DFT results

Crystal; Symmetry; System; Method; Remark; Result; experiment
PdNi2S4; I41/amd; neutral Ni-on-Pd antisite, 28-atom cell, from the pure elements; HSE06; doubtful: it includes the strain energy of another functional's geometry; formation energy 0.05 eV; -
YZr2N3; P-3m1; (10-10) surface, 14.2 Å film; LDA; doubtful: it includes the strain energy of another functional's geometry; surface energy 3.25 J/m2; -
AlB2-type titanium diboride(10-11); -; 6.1-Å-thick slab; LDA; doubtful: it includes the strain energy of another functional's geometry; surface energy 3.68 J/m2; -
CsRbTlSb; Imm2; -; PBEsol; -; volume 41.6 Å³/atom; -
Zr2Sn3S5Se5; P3m1; iodine replacing selenium (site 5 of 5), 1 out of 15; r²SCAN+D3(BJ)-ATM; doubtful; "net spin moment of the cell 0.464 μB; largest spin moment on one atom 0.084 μB"; -
MgYNiCu; F-43m; indium replacing magnesium, 1 out of 8; HSE06; -; density of states within about 0.4 eV of the Fermi level 0.540 states/eV per atom; -
rock-salt aluminum phosphide; Fm-3m; -; HSE06; doubtful; density of states within about 0.4 eV of the Fermi level 0.220 states/eV per atom; -
Ag2Al2STe3; C2; -; PBEsol; doubtful; static dielectric constant 10.6; -
zirconium dioxide (ZrO2); C2/m; (010)-oriented surface, 7.4-Å-thick slab; HSE06; -; surface energy 1.44 J/m2; ZrO2 (phase not stated): mean surface energy = 0.6 J/m²
Sr2PdO4(010); Pbam; 9.8-Å-thick slab; r²SCAN+D3(BJ)-ATM; -; ionization energy 3.98 eV; -
Ba2NiCu; R3m; -; SOGGA; doubtful: it includes the strain energy of another functional's geometry; formation energy 0.04 eV/atom; -
PtCu3; Pm-3m; beryllium replacing copper, 1 out of 24; PBEsol; -; substitution energy -0.75 eV; -